Calculated properties

Formula; System; Method; Remark; Electron affinity [eV]
germanium(II) oxide; free-standing 2D crystal; r2SCAN; -; 2.89
Hf3Se5Te; free-standing 2D crystal, -0.8% uniaxial strain along the shortest lattice vector; HSE06@PBE; -; 4.52
In5GaS6; free-standing 2D crystal; HSE06@PBE; doubtful; 4.18
indium monosulfide; free-standing 2D crystal; LDA; -; 5.03
GeSb2Se4; free-standing 2D crystal; LDA; doubtful; 4.80
vanadium(III) oxide chloride; free-standing 2D crystal, in-plane εxx = εyy = -1%; HSE06; doubtful: this k-mesh is coarse for a metal; 4.70
CuGaBr4; free-standing 2D crystal; PBEsol; -; 4.61
ordered GaSbS1.5TeSe0.5; free-standing 2D crystal; PBEsol; doubtful; 4.06
hafnium disulphide; free-standing 2D crystal, +1.5% in-plane uniaxial strain perpendicular to the shortest lattice vector; PBE; -; 5.10
gallium(II) sulfide; free-standing 2D crystal, +1% in-plane uniaxial strain perpendicular to the shortest lattice vector; PBE; -; 4.00
molybdenum disulphide; free-standing 2D crystal; r2SCAN; -; 4.36
ordered Sn0.5Ge0.5S2; free-standing 2D crystal; LDA; -; 5.90
ordered Sn0.5Ge0.5Se0.5Te0.5; free-standing 2D crystal, -0.8% uniaxial strain along the shortest lattice vector; HSE06@PBE; doubtful; 3.21
indium monotelluride; free-standing 2D crystal, in the unit cell of InSe; PBE; -; 3.45
PbI2; sheet; revPBE; -; 3.64
HfS3; sheet; PW91; -; 4.86